Computed values

| crystal | symmetry | system | method | computed maximum gap around the Fermi energy [eV] | computed HOMO-LUMO gap [eV] | cell spin magnetic moment [μ_B] | highest spin moment of any atom [μ_B] |
|---|---|---|---|---|---|---|---|
| MoHfO₄ | I4₁/amd, tetragonal | Bi dopant on a Mo site, substituted fraction x = 1/4 | HSE06 | 1.899 | 0.000 | 5 | 1.330 |